Computed values

dicobalt hexacarbonyl tert-butylacetylene adsorbed on Si(100)-(2×1), with one H on each dimer atom, coverage 0.42 per nm², intact / r2SCAN+rVV10 (remark: not checked against measurements) / adsorption energy (negative if bound) -0.59 eV
CoCp(CO)2 adsorbed on chlorinated monoclinic HfO2(-111), with 2.3 terminal Cl and 6.9 bridging Cl per nm², coverage 0.76 per nm², intact / RPBE-D3//r2SCAN+rVV10 (remark: not checked against measurements) / adsorption energy (negative if bound) -0.52 eV
SiMe3F adsorbed on fluorinated α-Al2O3(0001), with 15.3 bridging F per nm², coverage 0.73 per nm², intact / rev-vdW-DF2//r2SCAN+rVV10 (remark: not checked against measurements) / adsorption energy (negative if bound) -0.27 eV
HCl adsorbed on Si0.5Ge0.5(100)-(2×1), with one H on each dimer atom, coverage 0.82 per nm², intact / RPA@PBEsol//r2SCAN+rVV10 (remark: not checked against measurements; one random arrangement of the alloy) / adsorption energy (negative if bound) -0.14 eV
Sc(MeCp)3 adsorbed on α-cristobalite SiO2(101) with 4.9 single silanols per nm², coverage 0.61 per nm², intact / ωB97M-V//r2SCAN+rVV10 (remark: the same calculation in r2SCAN+rVV10 missed its lab check; partly dissociated, with a bond stretched by over 18%) / adsorption energy (negative if bound) -1.18 eV
AlI3 on Al-terminated θ-CuAl2(001) / RPBE//rev-vdW-DF2 (remark: the same calculation in rev-vdW-DF2 missed its lab check; some starts fell apart, so it may be short-lived) / adsorption energy E_ads (negative = bound) -1.30 eV / formation energy relative to Al(s), HI(g) and H2(g) -3.97 eV
MgCp2 adsorbed on amorphous InGaZnO4 with 6.9 OH per nm², coverage 0.86 per nm², intact / r2SCAN+rVV10 (remark: not checked against measurements; partly dissociated, with a bond stretched by over 18%; one small patch, and a learned potential made the glass; the surface is metastable, as it has a lower form; a bond of the surface opens) / adsorption energy (negative if bound) -2.14 eV
SiMe3(OEt) adsorbed on hydroxylated monoclinic ZrO2(-111), with 4.5 bridging OH per nm², coverage 0.75 per nm², intact / r2SCAN+rVV10 (remark: not checked against measurements; a bond of the surface opens) / adsorption energy (negative if bound) -1.07 eV
HCl adsorbate on NH2/NH-terminated β-Si3N4(10-10) (4.5 NH2 nm⁻², 4.5 NH nm⁻²), coverage 0.76 per nm², intact / RPBE-D3//r2SCAN+rVV10 (remark: not checked against measurements; at best metastable, as a reacted form is lower in r2SCAN+rVV10) / adsorption energy (negative if bound) -0.22 eV
H2S adsorbed on bare β-Ga2O3(010), coverage 0.73 per nm², intact / RPA@PBEsol//r2SCAN+rVV10 (remark: the surface is metastable, as it has a lower form; at best metastable, as a reacted form is lower in r2SCAN+rVV10) / adsorption energy (negative if bound) -0.75 eV
OH adsorbed on a free monolayer of MoS2, with one top S in 16 missing, coverage 0.72 per nm², intact / HSE06-D3//r2SCAN+rVV10 (remark: not checked against measurements) / adsorption energy (negative if bound) -3.84 eV
cyclo[CHCHCHCHCHCHCHCH]* on Cu(111) / rev-vdW-DF2 (remark: this method missed its lab check) / adsorption energy E_ads (negative = bound) -1.81 eV / reaction energy of formation from gaseous CH4 and gaseous H2 8.76 eV
SiMe3(NHSiMe3) adsorbed on Ru(0001), with a full layer of H in fcc hollows, coverage 0.99 per nm², intact / rev-vdW-DF2 (remark: not checked against measurements) / adsorption energy (negative if bound) -0.58 eV
BMe3 adsorbed on bare Ir(111), coverage 0.98 per nm², intact / rev-vdW-DF2 (remark: the same calculation in r2SCAN+rVV10 missed its lab check; at best metastable, as a reacted form is lower in r2SCAN+rVV10) / adsorption energy (negative if bound) -0.32 eV
SiH4 adsorbed on fluorinated rutile SnO2(110) with 4.7 terminal and 4.7 bridging F per nm², coverage 0.78 per nm², intact / HSE06-D3//r2SCAN+rVV10 (remark: not checked against measurements; depends on the slab's thickness; at best metastable, as a reacted form is lower in r2SCAN+rVV10) / adsorption energy (negative if bound) -0.26 eV
SiF3I adsorbed on the Co/Si termination of CoSi(100) / r2SCAN+rVV10//rev-vdW-DF2 (remark: the same calculation in rev-vdW-DF2 missed its lab check; the slab's lower magnetic state isn't used) / adsorption energy E_ads (negative = bound) -0.84 eV / formation energy w.r.t. HF(g) + SiH4(g) + HI(g) + H2(g) -5.58 eV
EtOH adsorbed on bare Ge(100), with buckled dimers (p(2×2)), coverage 0.78 per nm², intact / RPA@PBEsol//r2SCAN+rVV10 (remark: this method missed its lab check) / adsorption energy (negative if bound) -0.79 eV
Ta(NMe2)5 adsorbed on bare anatase TiO2(101), coverage 0.52 per nm², intact / HSE06-D3//r2SCAN+rVV10 (remark: not checked against measurements) / adsorption energy (negative if bound) -1.72 eV
SiF3I adsorbed on tetragonal MoSi2(110) with mixed Mo/Si termination / RPBE//rev-vdW-DF2 (remark: the same calculation in rev-vdW-DF2 missed its lab check) / adsorption energy E_ads (negative = bound) -0.05 eV / formation energy w.r.t. HF(g) + SiH4(g) + HI(g) + H2(g) -4.03 eV